DFT results

| crystal | method | remark | log10 of the desorption rate constant in s⁻¹ at 200 °C | log10 of the desorption rate constant in s⁻¹ at 300 °C | log10 of the desorption rate constant in s⁻¹ at 400 °C |
|---|---|---|---|---|---|
| SiHBr3 adsorbed on the Si-terminated HfSi(210) surface (b < c < a) | detailed balance with unit sticking on optB88-vdW//rev-vdW-DF2 | the same calculation in rev-vdW-DF2 missed its lab check on binding energies; some starts fell apart, so it may be short-lived | -4.5 | -0.8 | 1.7 |